First-principles data

At the harmonic transition-state theory on rev-vdW-DF2 level, *WO₂F₂ → *WOF₂ + *O on t-WSi₂(112) (tetragonal phase, Si-terminated) (remark: this method missed its lab check on barriers) shows a log₁₀ of the forward rate constant k_f (s⁻¹) at 200 °C of -0.3, a log₁₀ of the forward rate constant k_f (s⁻¹) at 300 °C of 2.0, a log₁₀ of the forward rate constant k_f (s⁻¹) at 400 °C of 3.5 and a log₁₀ of the surface reaction probability per collision from the gas phase at 300 °C of 0.0. At the RPBE//rev-vdW-DF2 level, the reaction Al(N(CH3)3)* → Al* + N(CH3)3* on Al-terminated γ-TiAl(110) (remark: this method puts whole depositions too far uphill) shows an energy of reaction with all species adsorbed separately of 0.31 eV. At the rev-vdW-DF2 level, CH3CH(CH3)CH3 adsorbed on Al-terminated θ-CuAl2(001) shows a length of the C–C bond in the adsorbed state of 1.53 Å. According to scalar-relativistic LDA, an isolated pair of neutral Tc and Lu atoms (lowest electronic state found, relative to the separate atoms) (remark: not checked against measurements) has a pair interaction energy at an interatomic distance of 0.35 Å of 10190.3 eV, a pair interaction energy at an interatomic distance of 0.4 Å of 6965.9 eV, a pair interaction energy at an interatomic distance of 0.45 Å of 4874.4 eV, a pair interaction energy at an interatomic distance of 0.5 Å of 3419.7 eV, a pair interaction energy at an interatomic distance of 0.6 Å of 1782.3 eV and a pair interaction energy at an interatomic distance of 0.7 Å of 1002.7 eV. At the ωB97M-V/SMD//B3LYP-D4 level, the aqueous cleavage of the Si-Ge bond of Si(OSiH3)(GeH3)2-GeH3 (a cluster model of SiGe under its native oxide) by water (pure water, 3 explicit water molecules added, associative alternative to the lowest pathway identified) (remark: this method missed its lab check; ωB97M-V's barriers for Ge and SiGe are far above those from measured etch rates) shows an activation free energy at 25 °C (largest rise from the reactants or any earlier minimum) of 94.2 kJ mol⁻¹. According to r²SCAN on r²SCAN+rVV10 geometries, an unsupported 6-cation-layer (001) slab cleaved from ferroelectric o-Hf₀.₅Zr₀.₅O₂ (Pca21) (polar axis c, Hf and Zr in alternate planes, at -3% biaxial strain, with 1 × (OH⁻ added on the positive face and H⁺ added on the negative face) per 25 Å² cell) (remark: not checked against measurements) has an E_surf (mean of both faces, relative to the equally strained crystal and free H2O at 0 K) of 1.28 J m-2, an energy relative to the bulk monoclinic (P21/c) phase without strain and free H2O at 0 K of 497.5 meV per cation and an energy of the corresponding bulk at the same strain with respect to unstrained monoclinic (P21/c) bulk of 165.9 meV per cation. At the LDA level, polar orthorhombic (Pca21) ZrO₂ with Gd on 6.25% of the cation sites and Ta on 6.25% of the cation sites (zero stress, single Zr₂₈Gd₂Ta₂O₆₄ SQS, homogeneous polarization switching via the tetragonal phase) (remark: not checked against measurements) shows an energy of the polarization-reversed state with respect to the starting state, for a fixed dopant arrangement of -4.0 meV per formula unit and a spontaneous polarisation along c, taken as half the switched charge of 55.6 μC cm⁻². At the r2SCAN level, an O atom (bonded to 2 In and 2 Zn; 2.78 Å from the defect) at an O vacancy (charge 0; the missing O was bonded to 1 In and 3 Zn; nearest metals Zn at 1.5 Å, Zn at 1.6 Å, In at 2.0 Å, Zn at 3.1 Å and Ga at 3.6 Å) in amorphous In-Ga-Zn-O (In:Ga:Zn = 2:1:2) (remark: such values missed their lab check; a learned potential made the glass) shows a C_Q(¹⁷O) of -2.95 MHz and an EFG tensor asymmetry of 0.43.